According to HISS, Pd on Hf's site in monoclinic HfO2 (P21/c) (net spin 1 μB at charge -3 and 0 μB at charge -4) (remark: it has rearranged away from the named sites) has a configuration-coordinate difference ΔQ between the q = -3 and q = -4 equilibrium geometries of 12.74 amu^½ Å and a largest atom displacement on changing charge state, -3/-4 of 1.08 Å.
According to HSE06, a defect pair of substitutional As on the Si site and an O vacancy in α-quartz silica (net spin 1 μB at charge +2 and 0 μB at charge +1, in a metastable form at charge +1) (remark: it has rearranged away from the named sites; an unsure charge correction) has a configuration-coordinate difference ΔQ between the q = +2 and q = +1 equilibrium geometries of 2.66 amu^½ Å and a largest atom displacement on changing charge state, +2/+1 of 0.17 Å.